crystal, space group, case, theory, atomic volume [Å³/atom]
BaCu2Al, R-3m, -, AM05, 22.4
BiSF, #62, -, HSE06+D3(BJ), 18.0
ordered Cd₀.₂₅Hg₀.₂₅Zn₀.₅Te, #8, +1% uniaxial strain along [100], HSE06, 32.2
Sr₄SnTe₅, #166, -, HSE06, 36.6
ordered Cs₀.₅Rb₀.₅SnBr₃, #155, -, PET-OMAD-S (machine-learned potential), 37.2
K₂TeI₆, #225, -, r2SCAN50, 42.9
Lu₂PdPtP₂, #8, -, r2SCAN, 18.1
Hf2ZrS4Te2, P3m1, at 4 GPa, SCAN+rVV10, 22.7